{"formula": "α-cristobalite SiO₂(101) with single silanols (one OH per surface Si) at 4.9 per nm²", "case": "reaction O-Zr(MeCp)2(OMe)* + O3 → O-Zr(MeCp)(OMe)(MeCpO3)* (oxidant's insertion; following O-H* + Zr(MeCp)2Me(OMe) → O-Zr(MeCp)2(OMe)* + CH4; the grafted Zr is bonded to one O of the surface), lateral cell area of 1.63 nm²", "xc": "RPBE//r²SCAN+rVV10", "remark": "not checked against measurements", "reactant adsorption energy (negative if bound) [eV]": -0.07, "overall reaction energy, from the separated reactants to the product [eV]": -0.35, "E(product, best site found) − E(separated reactants) [eV]": -0.72}